With HSE06 with spin–orbit coupling, we obtain for Zn₅Te₄Se (P3m1) a Seebeck coefficient along c at zero doping and T = 600 K of -1003 μV/K and a Seebeck coefficient along c at zero doping and T = 900 K of -520 μV/K.

Calculations on Ti2InC (P63/mmc) with HSE06 with spin–orbit coupling yield a Seebeck coefficient α at 300 K without doping of 8 μV/K.

With HSE06 with spin–orbit coupling, we obtain for SrCa₂PN (P4/mmm) a Seebeck coefficient α at 600 K without doping of -215 μV/K and a Seebeck coefficient α at 900 K without doping of -170 μV/K.

Calculations on NbSeCl₃ (P2/c) with HSE06 with spin–orbit coupling yield a S (undoped, highest-σ direction, 900 K) of -342 μV/K.

With HSE06 with spin–orbit coupling, we obtain for HgZn₃O₄ (Pmn2₁) a Seebeck coefficient α at 600 K without doping of -831 μV/K and a Seebeck coefficient α at 900 K without doping of -557 μV/K.

Calculations on BaCuScTe₃ (Cmcm) with r²SCAN with spin–orbit coupling (remark: The undoped crystal's own electrons and holes change the coefficient by 10 μV/K or more up to 10¹⁹ per cm³ at 600 K and up to 10¹⁹ at 900 K, and the second set's often at heavier doping and lower temperature too. Those values hang on the gap, and on giving electrons and holes the same relaxation time. r2SCAN usually makes a gap too narrow. HSE06 gives these bands a gap of 0.60 eV) yield an undoped a-axis Seebeck coefficient at 600 K of 5 μV/K.

Calculations on CaY₂S₄ (Pnma) with r²SCAN with spin–orbit coupling yield a Seebeck coefficient α at 900 K without doping of -489 μV/K.

With r²SCAN with spin–orbit coupling, we obtain for Ge₃TeSe₂ (P2₁/m) (remark: The undoped crystal's own electrons and holes change the coefficient by 10 μV/K or more up to 10¹⁸ per cm³ at 300 K, up to 10¹⁹ at 600 K and up to 10²⁰ at 900 K, and the second set's often at heavier doping and lower temperature too. Those values, of which some even have their sign reversed, hang on the gap, and on giving electrons and holes the same relaxation time. r2SCAN usually makes a gap too narrow. HSE06 gives these bands a gap of 0.42 eV) a Seebeck coefficient α without doping (second most conductive axis, T = 900 K) of -104 μV/K.

With r²SCAN with spin–orbit coupling, we obtain for 2H-moly disulfide (remark: The undoped crystal's own electrons and holes change the coefficient by 10 μV/K or more up to 10¹⁸ per cm³ at 900 K, and the second set's often at heavier doping and lower temperature too. Those values hang on the gap, and on giving electrons and holes the same relaxation time. r2SCAN usually makes a gap too narrow. HSE06 gives these bands a gap of 1.42 eV) a Seebeck coefficient α at 600 K without doping of -67 μV/K and a Seebeck coefficient α at 900 K without doping of -22 μV/K.

With HSE06 with spin–orbit coupling, we obtain for HfZrS₆ (Pm) a Seebeck coefficient α at 900 K without doping of -266 μV/K.

With HSE06 with spin–orbit coupling, we obtain for SbAsTe₃ (C2/m) a Seebeck coefficient α without doping (second most conductive axis, T = 900 K) of -45 μV/K.

With HSE06 with spin–orbit coupling, we obtain for Li₃Zn₂Sn₄ (P6₃/mmc) an undoped a-axis Seebeck coefficient at 300 K of 7 μV/K, an undoped a-axis Seebeck coefficient at 600 K of 16 μV/K, an undoped a-axis Seebeck coefficient at 900 K of 25 μV/K, a Seebeck coefficient along c at zero doping and T = 600 K of 3 μV/K and a Seebeck coefficient along c at zero doping and T = 900 K of 10 μV/K.